Calculated properties

Bi$_2$GeO$_5$(401) in Cmc2$_1$, orthorhombic by r2SCAN+rVV10 (remark: may be polar) => surface energy 1.1 J/m2
orthorhombic FeO$_3$Y(001) in Pnma, orthorhombic by r2SCAN+U => surface energy 1.5 J/m2
TmPt2B in P6222, (21-30) surface by DFT (r2SCAN) => surface energy 1.9 J/m2
PSbSnZn(103) in I2$_1$2$_1$2$_1$, orthorhombic by r2SCAN+rVV10 => surface energy 0.7 J/m2